compound & space group & system & theory & remark & result \\
\hline
LiMn2TeO6 & Pc & - & DFT-r2SCAN & - & volume per atom 11 Å3/atom \\
hexagonal In$_{2}$CaAs$_{2}$ & P6$_{3}$/mmc & - & DFT-r2SCAN & - & formation enthalpy -0.8 eV/atom \\
CsCl-type AgGd & - & - & DFT-r2SCAN & - & computed band-gap energy 0.0 eV \\
CuCr2Se2SCl & P41 & - & DFT-r2SCAN & - & largest local moment 2.90 μ_B; energy of the lowest non-ferromagnetic order relative to the ferromagnetic state 12 meV per magnetic atom \\
tetragonal MnMgRb$_{2}$F$_{6}$ & P4/mmm & - & r2SCAN+U & - & crystal density 4.23 g/cm^3 \\
CoFe3Al2O8 & C2221 & transition: Curie & r2SCAN+U fit to orders & - & mean-field Curie temperature from energy mapping 234 K; Curie-Weiss temperature from energy mapping -253 K; spin-wave bandwidth (total-energy mapping method) 35 meV; spin stiffness D (fit to magnetic orderings) 255 meV Å² \\
monoclinic VPO$_{5}$H & C2/c & - & DFT-r2SCAN & the magnetic order is undecided & largest local moment 0.82 μ_B; μ_0M_s 0.14 T; energy of the lowest non-ferromagnetic order relative to the ferromagnetic state 1 meV per magnetic atom \\
monoclinic As$_{2}$Te$_{9}$Cl$_{4}$ & C2 & - & r2SCAN+D4 & - & total magnetic moment per atom 0.0 μB per atom \\